First-principles data

Within rev-vdW-DF2//r2SCAN+rVV10, the reaction SiH4(g) + Cl* → H* + SiH3Cl(g) (exchange with a surface group; the two bonds swap partners) at a surface Si atom on chlorine-covered silicon (001)-2×1 surface with its in-plane lattice parameter changed by −1.5% (surface cell area 2.29 nm²) (remark: not checked against measurements) is found to have an adsorption energy of the reactant before it reacts (negative values mean binding) of -0.13 eV, a net reaction energy including product desorption, from separated reactants to separated products of 0.00 eV and an energy of the adsorbed products relative to the separated reactants, before desorption of 0.20 eV.
The etch step (*O)HfF3 + HCl(g) → *OH + HfClF3(g) (HCl breaking the last Hf-O back bond; once the site has reacted with 2 HF; Hf in place of the reacting Si atom; the site also has a dative bond to *OH) on α-cristobalite SiO2(101) with 4.9 single silanols per nm² (1.63 nm² cell) was studied in rev-vdW-DF2//r2SCAN+rVV10 (remark: not checked against measurements; the reference surface relaxed to a lower form), where its ΔE_ads prior to reaction (< 0 when bound) equals -0.29 eV, its reaction energy ΔEr (free reactants → free products) equals 0.88 eV and its overall reaction energy at the best site identified (reactants and products both separated) equals 0.79 eV.